isolated In atom on a suspended pristine 1H-WSe₂ monolayer / rev-vdW-DF2 on r2SCAN+rVV10 geometries (remark: the same calculation in r2SCAN+rVV10 missed its lab check) / binding energy (at its deepest site, against the free atom, positive if bound): 0.71 eV / energy relative to the free atom (at the transition state for passing through): 4.81 eV
α-cristobalite SiO₂(101) surface with 4.9 single silanol groups per nm², band of the torsion of OH bonded to Si (one mode per cell) at the reacting site after the step O-H* + Si(nPr)(OMe)3 → O-Si(nPr)(OMe)2* + MeOH, 1.6 nm² supercell / rev-vdW-DF2 (remark: such values missed their lab check in r2SCAN+rVV10; the product may have lower forms) / harmonic wavenumber: 846 cm-1
surface-bound atomic nitrogen on aluminum (111), N coverage 2.0 atoms/nm², lowest-energy site / BEEF-vdW on rescaled rev-vdW-DF2 geometries (remark: the same calculation in rev-vdW-DF2 missed its lab check on pure metals) / adsorption energy (N taken from gaseous NH3 minus 3/2 H2, negative if exothermic): -0.21 eV
polar orthorhombic (Pca21) Hf0.5Zr0.5O2 with Sr on 3.12% of the cation sites and compensating vacancies on 1.56% of the O sites, stress-free, one quasi-random Zr16Hf15SrO63 cell, uniform polarization reversal with the polar and spacer layers swapping roles / r2SCAN+rVV10 / volume per cation site (at the transition state): 33.86 Å³ / theoretical band gap (at the transition state): 4.30 eV
fcc gold, single-crystalline, (110) top surface, I ∥ [1-10], specularity parameter p = 0 at all surfaces / r2SCAN + a Boltzmann size-effect model (remark: not checked against measurements) / square-wire resistivity at 295 K (5 nm wide): 14.9 μΩ cm / square-wire resistivity at 295 K (10 nm wide): 9.33 μΩ cm / square-wire resistivity at 295 K (20 nm wide): 6.29 μΩ cm
Y-doped wurtzite AlN with Y on 16.7% of cation sites, (0001) film, equibiaxial strain -2%, one SQS realization (Al₄₀Y₈N₄₈), single polarization domain / GGA-PBEsol (remark: not checked against measurements) / elastic constant C11: 316 GPa / elastic constant C12: 153 GPa / elastic constant C13: 123 GPa / elastic constant C33: 305 GPa / elastic constant C44: 77 GPa
C/Ti₅Si₃(0001) adlayer system with atomic C on the mixed Si/Ti termination, 1.44 nm² surface supercell / rev-vdW-DF2 (remark: not checked against measurements; the surface itself rearranges) / mean formation energy per adsorbate (4.9 per nm², against CH4(g) and H2(g)): 0.23 eV / mean formation energy per adsorbate (6.3 per nm², against CH4(g) and H2(g)): 0.54 eV / mean formation energy per adsorbate (10.4 per nm², against CH4(g) and H2(g)): 1.08 eV / mean formation energy per adsorbate (14.6 per nm², against CH4(g) and H2(g)): 1.35 eV
orthorhombic dinickel silicide (Ni₂Si) (Pnma), Si-on-Ni antisite, Ni 4c site with nearest-neighbor Si at 2.32 Å / r²SCAN / relaxation volume (192-site supercell): 3.1 Å³ / distance from the defect atom to the nearest Ni atom: 2.31 Å / displacement of the Si defect atom from the center of its site: 0.27 Å / Bader charge of the Si defect atom: 0.33 e
the gas-phase reaction Ru(C2H5)Cp(CO) + cyclo[NHSiH2NHSiH2] → RuH(cyclo[NSiH2NHSiH2])(C2H5)Cp(CO), second reactant: a molecular model of a silazane ring of two Si; surface modeled: silicon nitride / PBE0-D3(BJ)//ωB97X-D3(BJ) (remark: not checked against measurements; a structure keeps a stray imaginary mode; a species has a lower, rearranged form) / reaction enthalpy at 298 K: 48.6 kJ/mol
O atom loss from gaseous SiOF to form SiF / B2GP-PLYP-D3(BJ)//ωB97X-D3(BJ) (remark: not checked against measurements) / bond dissociation energy at 0 K: 5.65 eV
3R-MoS2 (R3m), interstitial Ni / DD-RSH-CAM (remark: a lower state may be missing; a charge may not be stable; this method missed its lab check on levels) / zero phonon line (hole capture at charge +1): 0.89 eV / relaxation energy (hole capture at charge +1): 1.06 eV
bare Ir(111), Cl atom (in Cl3Ge; bonded to Ge) of reacted GeCl4 (split into Cl3Ge (on Ir) and Cl (on Ir)), coverage 0.98 per nm² / r2SCAN on r2SCAN+rVV10 geometries (remark: other products may be lower) / Bader charge of Cl (ground state): -0.50 e
a-SiO₂ (1 OH : 6 Si) with a single Li interstitial, midgap Fermi level / HSE06 on r2SCAN geometries (remark: not checked against measurements; the glass is a bond-switching model) / most stable charge state: 1 e
gas-phase WF₆ + Al(CH₃)₂Cl ligand-exchange product complex before dissociation into WClF₅ and Al(CH₃)₂F, in the singlet electronic state / ωB97X-D3(BJ) / W-F distance (bond that the reaction breaks): 2.11 Å / W-F Mayer bond order (bond that the reaction breaks): 0.48 / Al-Cl distance (bond that the reaction breaks): 3.63 Å / Al-Cl Mayer bond order (bond that the reaction breaks): 0.00 / W-Cl distance (bond that the reaction forms): 2.25 Å / W-Cl Mayer bond order (bond that the reaction forms): 1.28
amorphous Si₃N₄ with 4.3 NH₂ and 4.3 NH per 100 Å² of surface, reaction N-H* + Ru(EtCp)2 → N-Ru(EtCp)* + EtCpH (Ru(EtCp)2 = bis(ethylcyclopentadienyl)ruthenium) at a full inhibitor layer of acetic acid (bound by AcOH + NH2* → C2H3O2* + NH3; 4.3 per nm²), less one molecule per cell,, cell footprint 1.16 nm², gas pressure set to 10 Pa / transition-state theory on ωB97M-V//r2SCAN+rVV10 (remark: not checked against measurements; a spectator ligand has slipped on or left its metal; an unconfirmed saddle; its edge-sharing tetrahedra may be unusually reactive; one patch of a glass that a learned potential made; the slab has a lower form; with estimated vibrations) / Arrhenius activation energy of the reaction from the adsorbed state (250 °C): 3.48 eV / log10 of the rate constant of the reaction from the adsorbed state in s⁻¹ (250 °C): -20.6 / log10 of the reverse rate constant in s⁻¹ (250 °C): 3.4 / log10 of the reaction probability per collision (250 °C): -29.1
gas-phase reaction SiH2I2 → SiHI2 + H / CCSD(T)//PBE0-D3(BJ) (remark: not checked against measurements) / reaction enthalpy at 298 K: 364.1 kJ/mol
t-zirconia, Mn interstitial / r²SCAN (remark: this charge state isn't settled) / Bader charge of the Mn atom (defect charge +7): 1.97 e / Bader charge of the Mn atom (defect charge +6): 1.91 e / Bader charge of the Mn atom (defect charge +4): 1.90 e / Bader charge of the Mn atom (defect charge +3): 1.62 e / Bader charge of the Mn atom (defect charge +2): 1.41 e / Bader charge of the Mn atom (defect charge +1): 1.11 e
cleavage by aqueous H₃PO₄ of the Si–N bond of Si(NH₂)₂-NH in cyclic Si(NH₂)₂NH(SiH₂NH), a cluster model for silicon nitride, with 3 extra explicit water molecules and 1 M etchant, via an associative route / ωB97M-V/C-PCM//B3LYP-D4 (remark: this method missed its lab check; ωB97M-V's Si-N barriers are far below those from measured etch rates) / Gibbs energy barrier at 25 °C (largest rise from the reactants or any minimum reached first): 16.4 kJ/mol / log10 of the Eyring rate per bond in s⁻¹ (25 °C, 1 mol/L of etchant): 9.9
zinc-blende Ge₀.₅Si₀.₅, vacancy on the Ge sublattice, ordered model, q = +2, n_def = 1×10²⁰ cm⁻³, without phonon-carrier scattering / r2SCAN + T-matrix and Boltzmann transport (remark: this method missed its lab check on dopants that give free carriers; the real, disordered material conducts heat much less well; a lower structure may have been missed; this charge state may not be the stable one; rough, as an atom is too loosely held to be harmonic; sensitive to a small gap between the defect's levels) / mean phonon-defect scattering rate (0.5 THz): 0.20 ns⁻¹ / mean phonon-defect scattering rate (1 THz): 4.1 ns⁻¹ / mean phonon-defect scattering rate (1.5 THz): 38 ns⁻¹ / mean phonon-defect scattering rate (2 THz): 350 ns⁻¹ / mean phonon-defect scattering rate (3 THz): 120 ns⁻¹ / mean phonon-defect scattering rate (4 THz): 130 ns⁻¹
orthorhombic HfAl (Cmcm), Al-site vacancy / RPBE (remark: the same calculation in r2SCAN missed its lab check on diffusion in compounds; a lower path may exist) / migration barrier (along b): 4.96 eV / activation energy of diffusion, formation plus migration (along b, stoichiometric crystal at 300 °C): 6.97 eV
amorphous In-Zn mixed oxide with a molar In-to-Zn ratio of 2:1, O atom (bonded to 2 In and 2 Zn; 3.80 Å from the defect) at interstitial H (charge -1; as a hydroxyl; nearest metals Zn at 2.5 Å, Zn at 2.6 Å, In at 2.6 Å, In at 2.6 Å and In at 2.8 Å) / HSE06 on r2SCAN geometries (remark: such values missed their lab check; a learned potential made the glass; it may ionize in a larger cell; metals trap two of the electrons, and in HSE06 such forms are almost never as stable as charge +1; includes a lasting rearrangement of the glass) / quadrupole coupling C_Q of ¹⁷O: -2.98 MHz
amorphous SiBCN with 8 at.% H (Si₂₈B₂₄N₅₄C₈H₁₀ model), one CH4 molecule, min.-energy site, 1 cell, d(center–nearest atom) = 3.09 Å in pristine glass, min. contact d(H···H) = 2.58 Å / rev-vdW-DF2 on r2SCAN+rVV10 geometries (remark: not checked against measurements; the glass is a bond-switching model; for the intact gas, which may also react with the glass) / solution energy (from the free gas, negative if bound): -0.47 eV
dimer-reconstructed Si(100)-(2×1) surface with each dimer atom capped by one F, etch step (*Ge)SiF3 → *GeF + SiF2(g) (SiF2 leaving; once the site has reacted with 2 F2; Ge in place of three of the site's Si neighbours), surface unit cell of 1.18 nm² / transition-state theory on HSE06-D3(BJ)//r2SCAN+rVV10 with a ωB97M-V cluster correction (remark: r2SCAN+rVV10 missed its lab check on barriers; a higher saddle may lie on the way; the products lie above the transition state; the saddle may be that of another motion) / log10 of the rate constant of crossing the barrier in s⁻¹ (25 °C): -29.1 / log10 of the rate constant of crossing the barrier in s⁻¹ (250 °C): -10.3 / log10 of the rate constant of crossing the barrier in s⁻¹ (600 °C): -0.3
OH-terminated m-HfO₂(-111) (terminal OH: 2.3 nm⁻², bridging OH: 2.3 nm⁻²), C atom (bonded to 2 O and C, and to O of the surface) of intact adsorbed CF3COOH, coverage = 0.76/nm2 / r2SCAN+rVV10 (remark: at best metastable, as a reacted form is lower; a bond of the surface opens) / shortest bond length C-O: 1.32 Å / longest bond length C-O: 1.45 Å / bond length C-C: 1.55 Å / bond length C-O (to the surface): 1.42 Å / height above the adsorbate-free surface's top heavy atom: 0.3 Å